SnGeSTe [Cm] by DFT-r2SCAN -> lattice parameter along the a axis 7.151 Å, lattice parameter b 4.128 Å, cell parameter along the c axis 7.711 Å, density ρ 5.385 g/cm^3, mean nearest-neighbour distance 2.761 Å, mean Te–neighbor distance (3 nearest neighbors) 2.809 Å
Ga<sub>2</sub>AlBN<sub>4</sub> [P-42m] by PET-OMat-S (machine-learned potential) -> elastic stiffness c44 179.8 GPa, Poisson's ratio (Voigt–Reuss–Hill average) 0.227, Vickers hardness predicted by an empirical model 21.09 GPa, longitudinal wave speed c<sub>L</sub> in a polycrystal 8.961 km s⁻¹, polycrystalline transverse sound velocity 5.325 km s⁻¹, Debye temperature from elastic constants 819.5 K